| Formula | System | Functional | Remark | ΔH(298 K) of reaction [eV] |
|---|---|---|---|---|
| reaction Ru(cymene)(tmm)(g) + 4 CH3CH2OH(g) → Ru(s) + 4 CH3CHO(g) + 7 C2H4(g) | cymene: p-cymene, tmm: trimethylenemethane | ωB97M-V with measured sublimation enthalpies | this method missed its lab check | 4.58 |
| reaction Rh(EtCp)(chd)(g) + 39/4 O2(g) → Rh(s) + C6H6(g) + 7 CO2(g) + 11/2 H2O(g) | chd: 1,3-cyclohexadiene | CCSD(T) with measured sublimation enthalpies | - | -43.62 |
| reaction Mo((CH3)3CN)2Cl2(g) + 3 H2(g) → Mo(s) + 2 CH3CN(g) + 4 CH4(g) + 2 HCl(g) | - | ωB97M-V with measured sublimation enthalpies | this method missed its lab check | -0.48 |
| reaction Ir(acac)3(g) + 9/8 AlH3(N(CH3)3)(g) → Ir(s) + 9/8 AlH2(acac)(g) + 15/4 CH3CHO(g) + 33/16 C2H4(g) + 9/8 HCN(g) | acac: acetylacetonate | ωB97M(2) with measured sublimation enthalpies | the same calculation in ωB97M-V missed its lab check | 2.46 |
| reaction 5 Al(C2H5)3(g) + TiI4(g) → TiAl(s) + 4 Al(C2H5)2I(g) + 7/2 C2H4(g) + 7/2 C2H6(g) | - | ωB97M-V with measured sublimation enthalpies and rev-vdW-DF2's formation energy of the solid | this method missed its lab check | -1.60 |
| the reaction 5 Nb(CH3O)5(g) + 3 SiHCl3(g) → Nb5Si3(s) + 25 CO(g) + 69/2 H2(g) + 9 HCl(g) | - | CCSD(T) with measured sublimation enthalpies and rev-vdW-DF2's formation energy of the solid | - | 38.85 |
| TiF4(g) + 4 SiH4(g) → TiSi2(s) + 2 SiF2(g) + 8 H2(g) | - | CCSD(T) with measured sublimation enthalpies and rev-vdW-DF2's formation energy of the solid | - | 0.62 |
| reaction 3 Ir(acac)3(g) + 5 SiH4(g) → Ir3Si5(s) + 9/2 CH3CHCH2(g) + 9 CH2CO(g) + 9/2 C2H4(g) + 9/2 CO2(g) + 10 H2(g) | acac: acetylacetonate | ωB97M-V with measured sublimation enthalpies and rev-vdW-DF2's formation energy of the solid | this method missed its lab check | 7.99 |
| reaction Al(CH3CH(CH2)CH3)3(g) + Ru(EtCp)2(g) → RuAl(s) + 2 cyclo[C(CHCH3)CHCHCHCH](g) + 3/2 CH3CH(CH3)CH3(g) + 3/2 CH3C(CH2)CH3(g) + H2(g) | - | ωB97M(2) with measured sublimation enthalpies and rev-vdW-DF2's formation energy of the solid | the same calculation in ωB97M-V missed its lab check | 2.11 |
| reaction 3 Ni(iPr-dad)2(g) + 1/2 [AlCl3]2(g) → Ni3Al(s) + 6 CH3CCH(g) + 9 C2H2(g) + 12 HCN(g) + 39/2 H2(g) + 3 HCl(g) | iPr-dad: 1,4-diisopropyl-1,4-diazabutadiene | ωB97M-V with measured sublimation enthalpies and rev-vdW-DF2's formation energy of the solid | this method missed its lab check | 52.85 |
| reaction TaCp(CO)4(g) + 2 SiH4(g) → TaSi2(s) + 5/3 CH3CHCH2(g) + 4 CO(g) + 3/2 H2(g) | - | ωB97M-V with measured sublimation enthalpies and rev-vdW-DF2's formation energy of the solid | this method missed its lab check | -0.81 |
| reaction Co(EtCp)2(g) + 5 H2(g) → Co(s) + 7 C2H4(g) | - | ωB97M(2) with measured sublimation enthalpies | the same calculation in ωB97M-V missed its lab check | 3.36 |
| the reaction Ni(PF3)4(g) + Si2Cl6(g) + 3 H2(g) → NiSi2(s) + 4 PF3(g) + 6 HCl(g) | - | ωB97M-V with measured sublimation enthalpies and rev-vdW-DF2's formation energy of the solid | this method missed its lab check | 4.35 |
| reaction Cu(P(CH3)3)(acac)(g) + 9/2 [AlH(CH3)2]2(g) → CuAl2(s) + AlH2(acac)(g) + 6 Al(CH3)3(g) + P(CH3)3(g) + 7/2 H2(g) | acac: acetylacetonate | ωB97M-V with measured sublimation enthalpies and rev-vdW-DF2's formation energy of the solid | this method missed its lab check | 0.77 |
| the reaction 8 AlH3(N(CH3)3)(g) + TaBr5(g) → Al3Ta(s) + 5 AlH2Br(g) + 8 N(CH3)3(g) + 7 H2(g) | - | CCSD(T) with measured sublimation enthalpies and rev-vdW-DF2's formation energy of the solid | - | 1.93 |
| reaction 2 Ru(chd)(CO)3(g) + 9 SiH2Cl2(g) → Ru2Si3(s) + 2 C6H6(g) + 6 SiHCl3(g) + 6 CO(g) + 8 H2(g) | chd: 1,3-cyclohexadiene | CCSD(T) with measured sublimation enthalpies and rev-vdW-DF2's formation energy of the solid | - | -0.93 |
| reaction Ru(acac)2(CO)2(g) + SiH3CH3(g) → RuSi(s) + 7/5 CH2CCCCH2(g) + 6 CO(g) + 36/5 H2(g) | acac: acetylacetonate | CCSD(T) with measured sublimation enthalpies and rev-vdW-DF2's formation energy of the solid | - | 9.98 |
| reaction 1/2 [Cu(iPr-amd)]2(g) + 2 Al(C2H5)3(g) → CuAl(s) + Al(iPr-amd)(C2H5)2(g) + 4 C2H4(g) + 2 H2(g) | iPr-amd: N,N'-diisopropylacetamidinate | ωB97M(2) with measured sublimation enthalpies and rev-vdW-DF2's formation energy of the solid | the same calculation in ωB97M-V missed its lab check | 1.14 |
| the reaction 13/3 Al(CH3)3(g) + TiI4(g) + 13/2 H2(g) → Al3Ti(s) + 4/3 AlI3(g) + 13 CH4(g) | - | CCSD(T) with measured sublimation enthalpies and rev-vdW-DF2's formation energy of the solid | - | -8.96 |
| reaction Co(iPr-dad)2(g) + 2 SiHCl3(g) → CoSi(s) + SiCl4(g) + 4 CH3CHCH2(g) + 4 HCN(g) + 2 H2(g) + 2 HCl(g) | iPr-dad: 1,4-diisopropyl-1,4-diazabutadiene | ωB97M(2) with measured sublimation enthalpies and rev-vdW-DF2's formation energy of the solid | the same calculation in ωB97M-V missed its lab check | 6.88 |
| reaction 3 MoH2Cp2(g) + SiH4(g) → Mo3Si(s) + 6 CpH(g) + 2 H2(g) | - | CCSD(T) with measured sublimation enthalpies and rev-vdW-DF2's formation energy of the solid | - | -1.69 |
| the reaction Ni(CH2CHCH2)2(g) + SiH3N(CH3)2(g) → NiSi(s) + 2 CH3CHCH2(g) + HN(CH3)2(g) | - | ωB97M(2) with measured sublimation enthalpies and rev-vdW-DF2's formation energy of the solid | the same calculation in ωB97M-V missed its lab check | -1.36 |
| the reaction Co(CH2CHCH2)(CO)3(g) + 4 SiH3Cl(g) → CoSi2(s) + CH3CHCH2(g) + 2 SiCl2(g) + 3 CO(g) + 11/2 H2(g) | - | ωB97M(2) with measured sublimation enthalpies and rev-vdW-DF2's formation energy of the solid | the same calculation in ωB97M-V missed its lab check | 4.46 |